Calculated properties

According to AM05, the (101) surface of W2B [I4/mcm] (9.0 Å film) (remark: doubtful: it includes the strain energy of another functional's geometry) has a surface energy γ of 3.9 J/m^2.
At the PET-MAD-S 1.6 (machine-learned potential) level, the (110) Mg₅Ni surface [P4/mmm, No. 123] (8.8 Å thin film) shows a surface energy γ of 0.9 J/m^2.
At the PET-OMat-S (machine-learned potential) level, the (110) Y₅ScCu₄ surface [P4/mmm, No. 123] (4.8 Å thin film) shows a surface energy γ of 0.8 J/m^2.
At the PBEsol+SOC level, the (001) surface of MnCoPt2Ni2 [P2/m] (19.0 Å film) (remark: doubtful: it includes the strain energy of another functional's geometry) shows a surface energy γ of 1.6 J/m^2.
According to PET-OMat-S (machine-learned potential), the (100) Zr₂PtSi₂Ge surface [Pmn2₁, No. 31] (4.0 Å thin film) has a surface energy γ of 1.4 J/m^2.
At the HSE12s level, the (001) surface of La3FeC3 [Cmcm] (5.4 Å film) (remark: doubtful: it includes the strain energy of another functional's geometry) shows a surface energy γ of 0.9 J/m^2.
At the PBEsol level, the (010) Pd₃AgTe surface [P2₁/m, No. 11] (4.7 Å thin film) shows a surface energy γ of 0.9 J/m^2.
At the r²SCAN level, the (100) Mg₅Sc₃ surface [I4/mmm, No. 139] (7.5 Å thin film) shows a surface energy γ of 1.1 J/m^2.
At the r²SCAN level, the (001) alpha-cristobalite BeF₂ surface [P4₁2₁2, No. 92] (6.6 Å thin film) shows a surface energy γ of 0.8 J/m^2.
According to HSEsol+SOC, the (110) RuPt₂Ni₂Al₅ surface [P4mm, No. 99] (4.2 Å thin film) (remark: doubtful: it includes the strain energy of another functional's geometry) has a surface energy γ of 1.9 J/m^2.
According to BLYP, the (001) TiMnSb surface [Pnma, No. 62] (11.7 Å thin film) (remark: doubtful: it includes the strain energy of another functional's geometry) has a surface energy γ of 1.1 J/m^2.
At the PET-OMat-S (machine-learned potential) level, the (001) HfAg surface [P4/nmm, No. 129] (19.6 Å thin film) shows a surface energy γ of 2.4 J/m^2.
At the PET-MAD-S 1.6 (machine-learned potential) level, the (110) AgCuSn surface [F4̄3m, No. 216] (8.6 Å thin film) shows a surface energy γ of 0.9 J/m^2.
At the PBEsol level, the (110) BeGeN₂ surface [I4̄2d, No. 122] (8.9 Å thin film) shows a surface energy γ of 2.3 J/m^2.
At the r²SCAN level, the (100) surface of Li3ClI2 [Imm2] (4.3 Å film) shows a surface energy γ of 0.1 J/m^2.
According to PBEsol, the (11-20) surface of Ni3CuAl3 [R3m] (5.3 Å film) has a surface energy γ of 1.6 J/m^2.
According to PBEsol, the (001) surface of Pb4SSe2Te [C2/m] (14.2 Å film) has a surface energy γ of 0.5 J/m^2.
According to PBEsol, the (10-10) surface of RhZn2Al6 [P-62m] (6.1 Å film) has a surface energy γ of 1.1 J/m^2.
At the HSE06 level, the (112̄0) In₂GeSTe₂ surface [P3m1, No. 156] (4.1 Å thin film) (remark: doubtful: it includes the strain energy of another functional's geometry) shows a surface energy γ of 0.0 J/m^2.
At the BEEF-vdW level, the (001) SrCu₂In₅ surface [C2/m, No. 12] (8.1 Å thin film) (remark: doubtful: it includes the strain energy of another functional's geometry) shows a surface energy γ of 0.6 J/m^2.
At the PBEsol+SOC level, the (100) surface of NdRuAsO [P4/nmm] (4.0 Å film) shows a surface energy γ of 1.4 J/m^2.
At the HSE06 level, the (0001) Ag₃Zn₃Al surface [P6₃/m, No. 176] (8.9 Å thin film) (remark: doubtful: it includes the strain energy of another functional's geometry) shows a surface energy γ of 0.8 J/m^2.
According to HSE06, the (112̄0) Nb₃CrAl₂C₂ surface [P3m1, No. 156] (7.6 Å thin film) (remark: doubtful: it includes the strain energy of another functional's geometry) has a surface energy γ of 2.4 J/m^2.
According to LDA, the (0001) RuIr₃ surface [P6₃/mmc, No. 194] (10.9 Å thin film) (remark: doubtful: it includes the strain energy of another functional's geometry) has a surface energy γ of 2.9 J/m^2.